Computed values

According to r²SCAN, cubic cobalt diselenide has an elastic shear modulus of 55.7 GPa, a modulus of elasticity in tension of 139 GPa, a Poisson's coefficient ν of 0.25, a mass density of 7.07 g/cm3, a K of 92.5 GPa and an A$_U$ of 0.01. Experimentally, it has a density of 7.1618 g/cm³ (300 K).
At the r2SCAN+rVV10 level, MnTi$_4$Te$_8$ (C2/m) shows a volume of 26.1 Å³/atom.
At the r²SCAN level, Ca$_2$FePt$_2$ (Immm) shows a computed band-gap energy of 0.00 eV.
According to r2SCAN + SOC, Li$_2$NiH$_6$ (Fm$\bar{3}$m) has a valence-band spin-splitting energy of 0.00 meV, a coefficient α of the SOC-induced valence-band spin splitting of 0.00 eV Å, a conduction band spin-splitting energy of 0.00 meV and a conduction-band spin-splitting constant α of 0.00 eV Å.
At the r²SCAN level, TlReF$_6$ (C2/m) shows a density of states effective mass for electrons of 11 m_0, a N$_C$ (300 K) of 9.1e+20 cm⁻³, an energy offset of the next same-spin conduction band of 3.50 eV, a separation between E$_c$↑ and E$_c$↓ of 0.83 eV, a hole eff. mass of 5.6 m_0 and a hole density-of-states effective mass of 7.3 m_0.
According to r²SCAN, Ag$_2$Cu$_2$AsO$_6$ (C2/m) has a logarithmic volume derivative of the magnetic moment of 0.26 and a K of 64.1 GPa.
According to r2SCAN shifted to the HSE06 gap, orthorhombic potassium sulfocyanate has a photon energy at which the direct absorption coefficient reaches 1 μm⁻¹ of 5.64 eV, a computed absorption threshold measured from the band-gap energy of 0.39 eV, a photon energy at which the direct absorption coefficient reaches 10 μm⁻¹ of 5.87 eV, an α$_{dir}$(589 nm) of 0.00 per μm and an ideal solar cell efficiency for a 0.5 μm thick absorber with direct absorption only of 0.0 %.
According to r2SCAN+rVV10, ZrIBr (P2$_1$/m) has a d$_{NN}$(Zr–Br) of 2.74 Å and a d$_{NN}$(Zr–I) of 2.97 Å.
At the r2SCAN+rVV10 level, La$_2$AsSe (I4$_1$/amd) shows an EFG V$_{zz}$ (La) of -5.62 ×10²¹ V/m², an electric field gradient asymmetry η at the lanthanum nucleus of 0.80, a La quadrupolar coupling constant C$_Q$ (absolute value) of 28.0 MHz, a maximum lanthanum nuclear quadrupole resonance (NQR) frequency of 5.59 MHz, an EFG V$_{zz}$ (As) of -1.70 ×10²¹ V/m² and an electric field gradient asymmetry η at the arsenic nucleus of 0.00.
At the r2SCAN+rVV10 level, Pt$_3$RhSe$_8$ (R$\bar{3}$m) shows an energy width ΔE of the hyperbolic window of 0.00 eV and an interband ε$_2$ averaged over 800–2500 nm of 12.
According to r²SCAN, Ag$_5$Au$_4$In (C2/m) has a computed band gap including spin-orbit coupling of 0.00 eV.
At the r2SCAN+U level, Ruddlesden-Popper BaLa$_2$Fe$_2$O$_7$ shows a splitting between the top valence band and the next same-spin band of 0.00 eV.